With HSE06+D3, we obtain for SbAlCl6 [#12] a volumetric mass density of 2.328 g/cm³, a mean distance to the closest neighbouring atom of 2.206 Å, an a-axis length of 14.64 Å, a b of 11.58 Å, a c of 6.496 Å and a lattice angle β of the conventional cell of 110.5 deg. Calculations on HfTiSi [#129] with HSE06 hybrid DFT yield a lowest zone-centre optic mode frequency (negative when imaginary) of 81.64 1/cm.